First-principles data

PBEsol gives monoclinic ordered Hf0.25Ti0.75Se2 (C2/m) a density of states N(E) averaged over approximately EF ± 0.4 eV of 0.299 states/eV per atom. r2SCAN+rVV10 predicts that Sn3WSe8 (R-3m) (remark: doubtful: the average over energy may be far from the value at the Fermi level itself, and can even change the other way) has a density of states N(E) averaged over approximately EF ± 0.4 eV of 0.415 states/eV per atom. PBEsol predicts that monoclinic La4OsRhFe2Si8 (Cm) has a density of states N(E) averaged over approximately EF ± 0.4 eV of 0.547 states/eV per atom. r2SCAN-L gives monoclinic In2GaAs3 (C2/m) (at 4 GPa) a density of states N(E) averaged over approximately EF ± 0.4 eV of 0.276 states/eV per atom. PBEsol predicts that rhombohedral Sc4InY2As7 (R-3m) (at 4.5 GPa) has a density of states N(E) averaged over approximately EF ± 0.4 eV of 0.208 states/eV per atom. r2SCAN+rVV10 gives rhombohedral Mo3IrPtAl3 (R3) a density of states N(E) averaged over approximately EF ± 0.4 eV of 0.764 states/eV per atom. LDA predicts that rhombohedral ordered Cr3Sn0.5Si0.5 (R-3) has a density of states N(E) averaged over approximately EF ± 0.4 eV of 0.813 states/eV per atom. PBEsol gives orthorhombic PdPtB (Fdd2) a density of states N(E) averaged over approximately EF ± 0.4 eV of 0.267 states/eV per atom, a polycrystalline shear modulus in the Voigt-Reuss-Hill approximation of 47.35 GPa, a Young's modulus (Voigt–Reuss–Hill average) of 132.6 GPa, a highest Γ-point phonon frequency of the simulation cell of 696.9 1/cm, an energy relative to the ordered Pmn21 structure of -8.237 meV atom⁻¹ and a ν (Hill average) of 0.401. LDA predicts that orthorhombic ordered Cs0.5Rb0.5CdSb0.5As0.5 (Imm2) has a density of states N(E) averaged over approximately EF ± 0.4 eV of 0.107 states/eV per atom. v2-sregTM gives TaW4MoAs6 (P3m1) (+0.8% uniaxial strain along [0001]) a density of states N(E) averaged over approximately EF ± 0.4 eV of 1.012 states/eV per atom. PBEsol gives La3S4 (I-43d) a density of states N(E) averaged over approximately EF ± 0.4 eV of 0.658 states/eV per atom, a polycrystalline shear modulus in the Voigt-Reuss-Hill approximation of 40.05 GPa, a Young's modulus (Voigt–Reuss–Hill average) of 103.8 GPa, a C11 of 142.4 GPa, a C12 of 56.26 GPa and a C44 of 38.17 GPa. r²SCAN predicts that trigonal Ca3Fe2PbO9 (P-3m1) (on the lattice of Ba3Fe2PbO9) has a density of states N(E) averaged over approximately EF ± 0.4 eV of 0.141 states/eV per atom, a spin polarisation in the vicinity of the Fermi level of 50.00 % and a maximum local spin moment of 3.474 μ_B. r²SCAN gives orthorhombic Zr2NiSi3 (Fmmm) a density of states N(E) averaged over approximately EF ± 0.4 eV of 0.259 states/eV per atom. HSE06 predicts that cubic LuNi6Se8 (Fm-3m) (on the lattice of LuCu6Se8) has a density of states N(E) averaged over approximately EF ± 0.4 eV of 0.482 states/eV per atom. r²SCAN gives hexagonal W2MoCrN4 (P-62m) (remark: doubtful) a density of states N(E) averaged over approximately EF ± 0.4 eV of 0.414 states/eV per atom, a spin polarisation in the vicinity of the Fermi level of 31.52 %, a maximum local spin moment of 1.887 μ_B and an energy relative to the ordered P-6m2 structure of -36.73 meV atom⁻¹. rev-vdW-DF2 predicts that tetragonal C12H36Br2P4Tc (I-42m) (at 1 GPa) has a density of states N(E) averaged over approximately EF ± 0.4 eV of 0.061 states/eV per atom, a spin polarisation in the vicinity of the Fermi level of -67.90 % and a maximum local spin moment of 0.778 μ_B.